Calculated properties

Within DFT (PBEsol), Ga6La3Si5Ge (R3) is found to have a volume of 21.4 Å³ per atom.
The (110) surface plane of Co2AlSi (cobalt aluminum silicide) (P4/mmm) (11.4-Å-thick slab) was studied in DFT (LDA), where its work function equals 5.12 eV.
A neutral C interstitial (C_i) in Ta2Mo intermetallic (P-3m1) (36 atoms per supercell) was studied in DFT (r2SCAN), where its largest shift of a host atom equals 0.375 Å.
The (110) surface plane of LiScPdSn intermetallic (F-43m) (11.4-Å-thick slab) was studied in HISS+SOC, where its work function equals 2.77 eV.
A neutral vacant Ta site (VTa) in TaRuCo2 intermetallic (I4/mmm) (32 atoms per supercell) was studied in vdW-DF-cx, where its density of states within about 0.4 eV of the Fermi level equals 1.281 states/eV per atom.
Cl substituting for P in wurtzite GaP (P63mc) (1 in 18) was studied in DFT (LDA) (remark: doubtful: it includes the strain energy of another functional's geometry), where its substitution energy equals 1.58 eV.
The (001) surface plane of Y4CTe2 (C2/m) (7.3-Å-thick slab) was studied in DFT (r2SCAN) (remark: doubtful: the average over energy may be far from the value at the Fermi level itself, and can even change the other way), where its density of states within about 0.2 eV of the Fermi level equals 0.615 states/eV per atom.
The (010) surface plane of SnPbSSe (Cm) (18.8-Å-thick slab) was studied in DFT (r2SCAN), where its surface energy equals 0.25 J/m².
Within DFT (PBEsol), Al3GaN2Sb2 (Cmm2) is found to have a density of states within about 0.4 eV of the Fermi level of 0.233 states/eV per atom.
The (010) surface plane of Na3Sr2CaSb2Bi (Amm2) (20.9-Å-thick slab) was studied in HISS (remark: doubtful: it includes the strain energy of another functional's geometry), where its surface energy equals 0.65 J/m².
Within DFT (r2SCAN), In2GaAlN4 (P-42m) is found to have a calculated widest gap near the Fermi level of 1.155 eV and a calculated gap between filled and empty levels of 1.155 eV.
A (001) film of TaMoB (about 8 Å thick (on the ordered crystal's own axes)) was studied in DFT (PBEsol), where its lattice constant a equals 3.233 Å, its lattice constant b equals 14.83 Å, its mean distance to the nearest neighbour equals 2.204 Å and its height between the outermost atoms equals 6.146 Å.
Within hybrid DFT (HSE06), the (001) surface of V2MoGe6 (C222) (13.2 Å film) is found to have a density of states within about 0.2 eV of the Fermi level of 0.246 states/eV per atom, a spin polarisation near the Fermi level of -51.71 % and a largest spin moment on one atom of 2.411 μB.
Within r²SCAN+D3(BJ), Bi substituting for W (site 1 of 2) in NbW2MoS8 (P1) (1 in 6) is found to have a lattice constant a of 3.279 Å, a lattice constant b of 7.150 Å, a lattice constant c of 9.760 Å, a mean distance from the doped site to its 6 nearest neighbours of 2.685 Å and a change in volume per atom of 4.466 %.
Within DFT (r2SCAN), Li3VS3Se (R3m) (remark: doubtful: two programs disagree under PBEsol) is found to have a lattice constant a of 8.561 Å and a lattice constant c of 10.06 Å.
The (110) surface of BNbO4 (F-43m) (13.4 Å film) was studied in DFT (PBEsol), where its electron affinity equals 4.84 eV.